formula	space group	case	theory	remark	result
orthorhombic PbIn2O5	Pnma	-	HSE06	-	computed energy band gap 1.57 eV
TiFeGe	P-62m	-	r2SCAN	-	minimum swap energy ΔE_swap over pairs of unlike atoms 1.80 eV
hexagonal Zr5Sn3C	P63/mcm	-	r2SCAN	-	formation energy from the elements -0.77 eV atom⁻¹
hexagonal LaPd2Al3	P6/mmm	-	r2SCAN	-	density 6.44 g cm⁻³; energy relative to competing phases -41 meV/atom; cohesive energy per atom 4.70 eV atom⁻¹; electronic density of states at the Fermi level N(EF) 0.42 per eV per atom
orthorhombic ZnGaSnSb3	C2221	-	r2SCAN+rVV10	-	total magnetic moment per atom 0.00 μ_B/atom
Ti16CoC8As7	Amm2	-	r2SCAN	-	formation energy from the elements -0.93 eV atom⁻¹
orthorhombic Ba3FeSbO7	Cmcm	-	r2SCAN+U	-	formation energy from the elements -2.54 eV atom⁻¹
NbRuB	Pmma	(311) surface	r2SCAN	-	E_vac − EF 4.48 eV
trigonal Sc2Zr3N4	P-3m1	boron interstitial	r2SCAN	-	B binding energy (one added atom) 1.03 eV; excess volume of the cell with one added B atom over the pristine cell 5.7 Å³; total magnetic moment of the cell with one extra B atom relative to the pristine cell -3.7 Bohr magnetons
orthorhombic TlSn2Te3	Immm	-	r2SCAN	-	elongation of the Wulff polyhedron 1.03; equilibrium crystal shape (ECS) flatness 1.114; fraction of the Wulff shape covered by the predominant {hkl} family 36 %; area-weighted mean surface energy from the Wulff construction 0.20 J/m2; 5 nm particle formation energy -0.220 eV atom⁻¹; Wulff shape sphericity Ψ 0.93
La2ZrO5	Pnma	-	HSE06	-	computed energy band gap 5.20 eV
rhombohedral NaInS2	R-3m	start: r²SCAN	G₀W₀@r2SCAN	-	smallest direct energy gap from single-shot GW with r²SCAN orbitals and eigenvalues 3.54 eV; difference between the direct and fundamental band gaps (G0W0 from r2SCAN) 0.24 eV
Al2VO5	Cmcm	-	r2SCAN+U	-	density 3.82 g cm⁻³; energy relative to competing phases 41 meV/atom
B20 PdGa(100) surface	-	-	r2SCAN	on (100), next to Pd	activation barrier Ea for dissociative adsorption of H2(g) calculated with the r2SCAN functional 0.42 eV; ΔE‡_diss(H2*, r²SCAN) 0.58 eV; ETS for H2 dissociation in r2SCAN 0.42 eV
cubic Mg8Pt4B	Fd-3m	-	r2SCAN	-	density 7.14 g cm⁻³; energy relative to competing phases -10 meV/atom; cohesive energy per atom 3.98 eV atom⁻¹; electronic density of states at the Fermi level N(EF) 0.20 per eV per atom
WAl	Fd-3m	(111) surface	r2SCAN	-	E_surf 2.28 J/m2
tetragonal CaSiP2	P41212	-	HSE06	-	computed energy band gap 1.72 eV
monoclinic Sr3(BO3)2 (strontium orthoborate)	C2/m	-	r2SCAN+U ΔSCF, scaled to measurement	-	estimated energy of the first 4f–5d absorption band of Eu²⁺ 2.08 eV
Ti3BiTe	P4/nmm	-	r2SCAN	-	total magnetic moment per atom 0.00 μ_B/atom
AuCu3-type YPt3	-	neutral platinum vacancy	r2SCAN with the RPA's correction	-	V_Pt formation energy (RPA-corrected) 1.81 eV
tetragonal MgZrN2	I41/amd	-	r2SCAN+rVV10	-	elongation of the Wulff polyhedron 1; equilibrium crystal shape (ECS) flatness 1.007; fraction of the Wulff shape covered by the predominant {hkl} family 39 %; area-weighted mean surface energy from the Wulff construction 1.58 J/m2; 5 nm particle formation energy -1.514 eV atom⁻¹; Wulff shape sphericity Ψ 0.85
monoclinic Zr2WO6(001) surface	C2/m	-	r2SCAN+U+rVV10	-	ionization potential (IP) 5.80 eV
La4Bi2O	I4/mmm	(001) surface	r2SCAN+rVV10	-	E_surf 0.55 J/m2
tetragonal CeIrSi3	I4mm	-	r2SCAN	-	density 7.84 g cm⁻³; energy relative to competing phases -59 meV/atom; cohesive energy per atom 5.91 eV atom⁻¹; electronic density of states at the Fermi level N(EF) 0.33 per eV per atom